Computed values

Calculations on an In atom (bonded to 6 O; 2.54 Å from the defect) at interstitial H (charge +1; as a hydroxyl; nearest metals In at 2.5 Å, In at 2.5 Å, In at 2.6 Å, In at 2.9 Å and Ga at 3.0 Å) in amorphous indium-gallium oxide (2:1 In:Ga) with HSE06 on r2SCAN geometries (remark: such values missed their lab check, which had only other elements; a learned potential made the glass) yield a ¹¹⁵In quadrupolar coupling constant C_Q of -167 MHz.